First-principles data

At the r2SCAN+rVV10 level, C10H8I3N2Sb (space group P-1) shows an elastic stiffness C45 of -1.8 GPa, an elastic stiffness C46 of -1.2 GPa and an elastic stiffness C56 of 0.3 GPa.
According to r2SCAN+rVV10, PaS2Br2 (space group C2/m) has a hole mass m_h along the layers of 3.4 mₑ, a m_dh* of 5.2 mₑ, a N_v at 300 K of 3e+20 per cm³, an energy separation to the next valence band of the same spin of 0.45 eV and a ΔE to VB top of opposite spin of 1.81 eV.
According to r2SCAN meta-GGA, Ba2Au6GaAl (space group C2/m) has a N(E_F) of 0.34 per eV per atom.
According to r2SCAN meta-GGA, YRhC2 (space group Amm2) has a worst-axis resistivity scaling figure of merit ρ_0 × λ of 48.3 ×10⁻¹⁶ Ω m².
At the r2SCAN meta-GGA level, Au3Ga (space group Imm2) shows a R at λ = 450 nm of 58 %, a R at λ = 550 nm of 66 %, a R at λ = 633 nm of 75 % and a R at λ = 650 nm of 76 %.
According to r2SCAN+rVV10, Tl2SbCl5 (space group C2) has an energy separation between the two highest valence bands of 0.52 eV.
At the r2SCAN meta-GGA level, Zr10C9 (space group C2/c) shows a N(E_F) of 0.22 per eV per atom.
According to r2SCAN meta-GGA, Ti3Rh4Cu (space group P4/mmm) has a worst-axis resistivity scaling figure of merit ρ_0 × λ of 18.4 ×10⁻¹⁶ Ω m².
At the r2SCAN meta-GGA level, BaAuGa2 (space group R-3m) shows a ΔH_f of -0.6 eV atom⁻¹.
At the r2SCAN+rVV10 shifted to the HSE06 gap level, Y(NO3)3 (space group P2_1/c) shows a direct optical absorption onset E_onset at 1 μm⁻¹ of 5.55 eV, a calculated energy difference ΔE (absorption onset minus band gap) of 0.18 eV, a direct optical absorption onset E_onset at 10 μm⁻¹ of 5.96 eV, an absorption coefficient at 589 nm from direct transitions of 0.00 per μm and a η_max of an ideal 0.5 μm thick solar cell (direct transitions only) of 0.0 %.
At the HSE06 hybrid DFT level, Na2CrTi2Se6 (space group P-1) shows a calculated E_g of 1.2 eV.
At the r2SCAN+U level, MgCrAs2O7 (space group P21/c) shows a Cr 3d PDOS per atom integrated over occupied states of 4.3, an occupied Cr 3d band center relative to the valence band maximum of -1.39 eV, an As 4s PDOS per atom integrated over occupied states of 0.5, an occupied As 4s band center relative to the valence band maximum of -11.22 eV, an As 4p PDOS per atom integrated over occupied states of 1.1 and an occupied As 4p band center relative to the valence band maximum of -7.26 eV.